Calculated properties

LAK ΔSCF on r²SCAN geometries predicts that a Ti atom (bonded to 1 O at 2.07 Å and 5 N at 2.08 to 2.14 Å; bonded to the added O; in the electrode's outer plane) at interstitial O (2.1 Å into the monoclinic HfO2(010) from the electrode's outer plane) in a stack of m-phase HfO$_{2}$(010) film between TiN(001) contacts (remark: atoms' shifts narrowly missed their lab check; one small model of the interface; the stack has a lower, rebuilt form; includes a wider rearrangement of the stack; atoms move off their sites) has a defect-induced shift in the Ti 2p binding energy of the same atom of 0.23 eV.